| Crystal | Symmetry | Case | Theory | Isomer shift against Ir metal (Ir) [mm/s] |
|---|---|---|---|---|
| BaIr₃Ge₂ | P6/mmm | 193Ir Mössbauer spectrum | r2SCAN | -0.67 |